With WC, we obtain for PdNi2Co2In (P3m1) a net moment of 0.63 μB per atom.